DFT results

* alpha-quartz GeO2 (P3121), interstitial Sb, in the lowest form on its migration path: PBEsol (remark: a rival form or path lies close; not checked against measurements) lowest principal value of the elastic dipole (positive if it expands the crystal) (charge +3, Fermi level at the valence band top) 0.5 eV, middle principal value of the elastic dipole (positive if it expands the crystal) (charge +3, Fermi level at the valence band top) 4.1 eV, highest principal value of the elastic dipole (positive if it expands the crystal) (charge +3, Fermi level at the valence band top) 11.0 eV
* β-Ga₂O₃ (C2/m, no. 12), vacancy-zinc pair (V_O–Zn_Ga), minimum-energy configuration at every charge state: HSE06 (remark: not checked against measurements) lowest principal value of the elastic dipole (positive if it expands the crystal) (charge -1, Fermi level at the valence band top) -6.1 eV, middle principal value of the elastic dipole (positive if it expands the crystal) (charge -1, Fermi level at the valence band top) 2.0 eV, highest principal value of the elastic dipole (positive if it expands the crystal) (charge -1, Fermi level at the valence band top) 3.2 eV
* ZnSe, substitutional gold impurity at the zinc site (Au_Zn), minimum-energy configuration at every charge state: HSE06 (remark: not checked against measurements) lowest principal value of the elastic dipole (positive if it expands the crystal) (charge 0) -0.6 eV, middle principal value of the elastic dipole (positive if it expands the crystal) (charge 0) 3.4 eV, highest principal value of the elastic dipole (positive if it expands the crystal) (charge 0) 3.4 eV
* wurtzite GaN (P63mc), Cd on Ga's site next to S on N's site, in its lowest form at each charge: HSEsol (remark: not checked against measurements) lowest principal value of the elastic dipole (positive if it expands the crystal) (charge 0) 22.4 eV, middle principal value of the elastic dipole (positive if it expands the crystal) (charge 0) 26.2 eV, highest principal value of the elastic dipole (positive if it expands the crystal) (charge 0) 26.5 eV
* 4H-SiC (P63mc), Al on Si's site next to B on C's site, in its lowest form at each charge: r2SCAN (remark: not checked against measurements) lowest principal value of the elastic dipole (positive if it expands the crystal) (charge +4, Fermi level at the valence band top) -10.0 eV, middle principal value of the elastic dipole (positive if it expands the crystal) (charge +4, Fermi level at the valence band top) 7.2 eV, highest principal value of the elastic dipole (positive if it expands the crystal) (charge +4, Fermi level at the valence band top) 7.2 eV
* bixbyite In2O3 (Ia-3), Hf on In's site next to N on O's site, in its lowest form at each charge: DD-r2SCAN (remark: the pair may not be bound; the supercell may bias an open shell's anisotropy; not checked against measurements) lowest principal value of the elastic dipole (positive if it expands the crystal) (charge +1, Fermi level at the valence band top) 0.8 eV, middle principal value of the elastic dipole (positive if it expands the crystal) (charge +1, Fermi level at the valence band top) 1.9 eV, highest principal value of the elastic dipole (positive if it expands the crystal) (charge +1, Fermi level at the valence band top) 3.7 eV
* baddeleyite (ZrO₂), tantalum-nitrogen pair (Ta_Zr–N_O), minimum-energy configuration at every charge state: r2SCAN (remark: the pair may not be bound; the supercell may bias an open shell's anisotropy; not checked against measurements) lowest principal value of the elastic dipole (positive if it expands the crystal) (charge +3, Fermi level at the valence band top) -5.7 eV, middle principal value of the elastic dipole (positive if it expands the crystal) (charge +3, Fermi level at the valence band top) -1.2 eV, highest principal value of the elastic dipole (positive if it expands the crystal) (charge +3, Fermi level at the valence band top) 7.4 eV
* Ge, substitutional niobium (Nb_Ge), minimum-energy configuration at every charge state: HSE06 lowest principal value of the elastic dipole (positive if it expands the crystal) (charge 0) 3.5 eV, middle principal value of the elastic dipole (positive if it expands the crystal) (charge 0) 3.5 eV, highest principal value of the elastic dipole (positive if it expands the crystal) (charge 0) 5.9 eV
* Si, sulfur-carbon pair (S_Si–C_Si), minimum-energy configuration at every charge state: r2SCAN lowest principal value of the elastic dipole (positive if it expands the crystal) (charge 0) -18.5 eV, middle principal value of the elastic dipole (positive if it expands the crystal) (charge 0) -18.5 eV, highest principal value of the elastic dipole (positive if it expands the crystal) (charge 0) 3.4 eV
* α-quartz SiO2 (P3221), S on O's site next to S on O's site, in its lowest form at each charge: DD-r2SCAN (remark: not checked against measurements) lowest principal value of the elastic dipole (positive if it expands the crystal) (charge 0) 5.0 eV, middle principal value of the elastic dipole (positive if it expands the crystal) (charge 0) 8.0 eV, highest principal value of the elastic dipole (positive if it expands the crystal) (charge 0) 14.1 eV
* BN (F-43m), interstitial Ag, in the lowest form on its migration path: PBEsol (remark: not checked against measurements) lowest principal value of the elastic dipole (positive if it expands the crystal) (charge 0) 42.3 eV, middle principal value of the elastic dipole (positive if it expands the crystal) (charge 0) 55.3 eV, highest principal value of the elastic dipole (positive if it expands the crystal) (charge 0) 74.4 eV
* HfO2 (Pca21), La on Hf's site next to Ta on Hf's site, in its lowest form at each charge: r2SCAN (remark: the supercell may bias an open shell's anisotropy; not checked against measurements) lowest principal value of the elastic dipole (positive if it expands the crystal) (charge -1, Fermi level at the valence band top) 14.2 eV, middle principal value of the elastic dipole (positive if it expands the crystal) (charge -1, Fermi level at the valence band top) 16.2 eV, highest principal value of the elastic dipole (positive if it expands the crystal) (charge -1, Fermi level at the valence band top) 25.5 eV
* wurtzite AlN (P63mc), Sc on Al's site next to a vacancy of N, in its lowest form at each charge: DD-r2SCAN (remark: not checked against measurements) lowest principal value of the elastic dipole (positive if it expands the crystal) (charge +1, Fermi level at the valence band top) 3.5 eV, middle principal value of the elastic dipole (positive if it expands the crystal) (charge +1, Fermi level at the valence band top) 6.1 eV, highest principal value of the elastic dipole (positive if it expands the crystal) (charge +1, Fermi level at the valence band top) 8.9 eV
* GaAs, bromine interstitial defect (Brᵢ), minimum-energy geometry along the jump path: HSE06 (remark: the same calculation in r2SCAN missed its lab check) lowest principal value of the elastic dipole (positive if it expands the crystal) (charge +1, Fermi level at the valence band top) 7.5 eV, middle principal value of the elastic dipole (positive if it expands the crystal) (charge +1, Fermi level at the valence band top) 8.2 eV, highest principal value of the elastic dipole (positive if it expands the crystal) (charge +1, Fermi level at the valence band top) 25.9 eV
* cubic BAs (F4̄3m, no. 216), hafnium interstitial defect (Hfᵢ), minimum-energy geometry along the jump path: r2SCAN (remark: not checked against measurements) lowest principal value of the elastic dipole (positive if it expands the crystal) (charge 0) 11.6 eV, middle principal value of the elastic dipole (positive if it expands the crystal) (charge 0) 11.6 eV, highest principal value of the elastic dipole (positive if it expands the crystal) (charge 0) 50.0 eV
* sapphire (Al₂O₃), silicon-carbon pair (Si_Al–C_O), minimum-energy configuration at every charge state: r2SCAN (remark: the supercell may bias an open shell's anisotropy; not checked against measurements) lowest principal value of the elastic dipole (positive if it expands the crystal) (charge 0) 0.1 eV, middle principal value of the elastic dipole (positive if it expands the crystal) (charge 0) 5.4 eV, highest principal value of the elastic dipole (positive if it expands the crystal) (charge 0) 8.1 eV
* sphalerite (ZnS), substitutional gold impurity at the zinc site (Au_Zn), minimum-energy configuration at every charge state: DD-r2SCAN (remark: the spin is unsure; not checked against measurements) lowest principal value of the elastic dipole (positive if it expands the crystal) (charge +1, Fermi level at the valence band top) 1.5 eV, middle principal value of the elastic dipole (positive if it expands the crystal) (charge +1, Fermi level at the valence band top) 2.1 eV, highest principal value of the elastic dipole (positive if it expands the crystal) (charge +1, Fermi level at the valence band top) 7.7 eV
* HfZrO₄ (Pc, no. 7), lanthanum-aluminum pair (La_Hf–Al_Hf), alloy with ordered site occupancies, energetically preferred defect structure taken separately for each charge: HSE06 (remark: not checked against measurements) lowest principal value of the elastic dipole (positive if it expands the crystal) (charge -2, Fermi level at the valence band top) 3.7 eV, middle principal value of the elastic dipole (positive if it expands the crystal) (charge -2, Fermi level at the valence band top) 14.4 eV, highest principal value of the elastic dipole (positive if it expands the crystal) (charge -2, Fermi level at the valence band top) 23.8 eV
* CuAu-type InGaAs₂, vacancy-zinc pair (V_As–Zn_Ga), alloy with ordered site occupancies, energetically preferred defect structure taken separately for each charge: DD-r2SCAN (remark: not checked against measurements) lowest principal value of the elastic dipole (positive if it expands the crystal) (charge +2, Fermi level at the valence band top) 5.1 eV, middle principal value of the elastic dipole (positive if it expands the crystal) (charge +2, Fermi level at the valence band top) 8.3 eV, highest principal value of the elastic dipole (positive if it expands the crystal) (charge +2, Fermi level at the valence band top) 14.2 eV
* AlAs, hydrogen-vacancy pair (Hᵢ–V_Al), minimum-energy configuration at every charge state: DD-r2SCAN (remark: not checked against measurements) lowest principal value of the elastic dipole (positive if it expands the crystal) (charge -2, Fermi level at the valence band top) -3.5 eV, middle principal value of the elastic dipole (positive if it expands the crystal) (charge -2, Fermi level at the valence band top) -1.1 eV, highest principal value of the elastic dipole (positive if it expands the crystal) (charge -2, Fermi level at the valence band top) -1.1 eV
* zinc-blende InP (F-43m), interstitial Pt, in the lowest form on its migration path: HSE06 (remark: the same calculation in r2SCAN missed its lab check) lowest principal value of the elastic dipole (positive if it expands the crystal) (charge 0) 4.9 eV, middle principal value of the elastic dipole (positive if it expands the crystal) (charge 0) 5.7 eV, highest principal value of the elastic dipole (positive if it expands the crystal) (charge 0) 7.2 eV
* wurtzite ZnO (P63mc), Si on Zn's site next to Sn on Zn's site, in its lowest form at each charge: r2SCAN (remark: not checked against measurements) lowest principal value of the elastic dipole (positive if it expands the crystal) (charge +2, Fermi level at the valence band top) 8.2 eV, middle principal value of the elastic dipole (positive if it expands the crystal) (charge +2, Fermi level at the valence band top) 8.6 eV, highest principal value of the elastic dipole (positive if it expands the crystal) (charge +2, Fermi level at the valence band top) 15.3 eV
* beta-Si3N4 (P63/m), Al on Si's site next to B on Si's site, in its lowest form at each charge: r2SCAN (remark: the supercell may bias an open shell's anisotropy; not checked against measurements) lowest principal value of the elastic dipole (positive if it expands the crystal) (charge -1, Fermi level at the valence band top) -5.9 eV, middle principal value of the elastic dipole (positive if it expands the crystal) (charge -1, Fermi level at the valence band top) -3.9 eV, highest principal value of the elastic dipole (positive if it expands the crystal) (charge -1, Fermi level at the valence band top) -0.5 eV
* rock salt ZrN (Fm3̄m, no. 225), vacancy-tin pair (V_Zr–Sn_Zr), minimum-energy geometry along the jump path: r2SCAN (remark: a rival form or path lies close; not checked against measurements) lowest principal value of the elastic dipole (positive if it expands the crystal) -2.2 eV, middle principal value of the elastic dipole (positive if it expands the crystal) -2.1 eV, highest principal value of the elastic dipole (positive if it expands the crystal) -2.1 eV